We ran r2SCAN on cubic Ca6SnO8 (No. 225) and found that its calculated Kane energy of the transition across the least direct gap is 3.88 eV.

We ran r²SCAN+rVV10 on tetragonal InGaBi2 (No. 122) and found that its width of the hyperbolic range of photon energy is 0.00 eV, its chroma C* is 3, its lightness L* is 69, its redness a* is 3, its yellowness b* is -1 and its share of sunlight that a flat surface absorbs is 54 %.

We ran r2SCAN on hexagonal ThMgCd4 (No. 191) and found that its volume is 23.9 Å³/atom.

We ran r2SCAN on a (201)-oriented orthorhombic ScRhGe surface (No. 62) and found that its surface energy is 1.70 J/m2.

When monoclinic Mn2Ge3O8 (No. 12) is calculated with r²SCAN+U, the free path beyond which half of the heat is carried at 300 K by the Boltzmann equation in r2SCAN+U is 50.3 nm and the share of the heat-carrying phonons' scattering that is by four-phonon collisions at 300 K by the Boltzmann equation in r2SCAN+U is 4.1 %.

We ran r2SCAN on tetragonal Ca2Ru3CuGe4 (No. 115) (remark: the magnetic order is undecided) and found that its largest atomic moment is 0.24 μB, its magnetisation is 0.00 T, its size of the spin polarisation at Fermi level is 0.00 % and its lead of parallel spins over the best other order is -1 meV per magnetic atom.

We ran AMSET without the carriers' screening of phonons (r²SCAN's bands fitted to HSE06's, with spin-orbit coupling) on orthorhombic CuTaS3 (No. 62) and found that its mobility of holes at 900 K by AMSET is 5 cm²/(V s), its peak power factor with holes at 900 K by AMSET is 18.2 μW/(cm K²), its Seebeck coefficient with 10¹⁹ holes per cm³ at 900 K by AMSET is 559 μV/K, its peak figure of merit with holes at 900 K for an assumed lattice is 1.00, its mobility of holes at 900 K by AMSET along the second-best axis is 6 cm²/(V s) and its rate at which polar phonons scatter holes in the pure crystal at 900 K is 230.3 per ps.

We ran r2SCAN on ZrTiN2 (P4/mmm) and found that its width of the clear window above the lowest plasmon is 0.00 eV, its width of the hyperbolic range of photon energy is 0.00 eV, its chroma C* is 48, its lightness L* is 89, its redness a* is -5 and its yellowness b* is 48.

When NiVO3 (P-1) is calculated with r²SCAN+U, the free path beyond which half of the heat is carried at 300 K by the Boltzmann equation in r2SCAN+U is 49.8 nm and the share of the heat-carrying phonons' scattering that is by four-phonon collisions at 300 K by the Boltzmann equation in r2SCAN+U is 4.2 %.

In experiments on MgTe2O5 (Pbcn), the static permittivity is 10.5 (ceramic, at 5.3 GHz). We ran PBE0 on orthorhombic MgTe2O5 (No. 60) and found that its static dielectric constant is 14.0.

When tetragonal Hf5Ru3 (No. 123) is calculated with r2SCAN, the density is 13.84 g/cm³, the energy above competing phases is 44 meV/atom, the cohesive energy is 7.00 eV/atom and the states at Fermi level is 0.607 per eV per atom.

When lapieite (CuNiSbS3) is calculated with r²SCAN+rVV10, the volume is 18.3 Å³/atom.